DFT results

Task: estimate the ωB97X-D3(BJ) result for gaseous GeMe2F (name: fluorodimethylgermanium).
Answer: central atom–ligand distance d(Ge–C) 1.958 Å, Ge-F internuclear distance 1.765 Å, C–Ge–C angle 113 ° and C-Ge-F bond angle 104 °

Q: What does ωB97X-D3(BJ) give for gaseous GeMe3(NMe2)⁺ (doublet, cation of: (dimethylamino)trimethylgermane)?
A: The central atom–ligand distance d(Ge–C) is 1.932 Å, the Ge-N internuclear distance is 1.988 Å, the smallest C–Ge–C bond angle is 115 °, the largest ∠C–Ge–C is 116 °, the smallest ∠(C–Ge–N) is 101 ° and the widest C–Ge–N angle is 104 °.

Q: What does ωB97X-D3(BJ) give for gaseous GeMe(NH2)3⁺ (doublet, cation of: triamino(methyl)germane)?
A: The Ge-C internuclear distance is 1.906 Å, the shortest distance from the central germanium atom to a ligand nitrogen atom is 1.768 Å, the maximum Ge–N distance (central atom to ligand) is 1.877 Å, the smallest ∠(C–Ge–N) is 114 °, the widest C–Ge–N angle is 119 ° and the smallest N–Ge–N bond angle is 84 °.

Q: What does ωB97X-D3(BJ) give for gaseous GeMe3(OSiMe3) (name: trimethyl(trimethylsiloxy)germane)?
A: The central atom–ligand distance d(Ge–C) is 1.945 Å, the Ge-O internuclear distance is 1.783 Å, the smallest C–Ge–C bond angle is 111 °, the largest ∠C–Ge–C is 112 °, the smallest ∠(C–Ge–O) is 105 ° and the widest C–Ge–O angle is 109 °.

Task: estimate the ωB97X-D3(BJ) result for gaseous GeMe4 (name: tetramethylgermane).
Answer: central atom–ligand distance d(Ge–C) 1.954 Å, smallest C–Ge–C bond angle 109 ° and largest ∠C–Ge–C 110 °

Task: estimate the ωB97X-D3(BJ) result for gaseous GeMe2Br⁻ (singlet, anion of: bromodimethylgermanium).
Answer: central atom–ligand distance d(Ge–C) 2.025 Å, Ge-Br internuclear distance 2.526 Å, Br-Ge-C bond angle 94 ° and C–Ge–C angle 95 °

Q: What does ωB97X-D3(BJ) give for gaseous Ge(tBu)Cl3 (name: (tert-butyl)trichlorogermane)?
A: The central atom–ligand distance d(Ge–C) is 1.948 Å, the central atom–ligand distance d(Ge–Cl) is 2.134 Å, the C-Ge-Cl bond angle is 112 ° and the Cl–Ge–Cl angle is 107 °.

Q: What does ωB97X-D3(BJ) give for gaseous GeEt⁻ (triplet, anion of: ethylgermanium)?
A: The central atom–ligand distance d(Ge–C) is 2.062 Å.

Q: What does ωB97X-D3(BJ) give for gaseous GeMe3(NMe2) (name: (dimethylamino)trimethylgermane)?
A: The central atom–ligand distance d(Ge–C) is 1.948 Å, the Ge-N internuclear distance is 1.854 Å, the smallest C–Ge–C bond angle is 110 °, the largest ∠C–Ge–C is 111 °, the smallest ∠(C–Ge–N) is 108 ° and the widest C–Ge–N angle is 111 °.

Q: What does ωB97X-D3(BJ) give for gaseous GeMe2(SiH3)⁻ (singlet, anion of: dimethyl(silyl)germanium)?
A: The central atom–ligand distance d(Ge–C) is 2.042 Å, the Ge-Si internuclear distance is 2.420 Å, the C–Ge–C angle is 96 ° and the C-Ge-Si bond angle is 94 °.

Q: What does ωB97X-D3(BJ) give for gaseous GeMeF2 (name: difluoro(methyl)germanium)?
A: The Ge-C internuclear distance is 1.962 Å, the central atom–ligand distance d(Ge–F) is 1.744 Å, the C-Ge-F bond angle is 107 ° and the F–Ge–F angle is 103 °.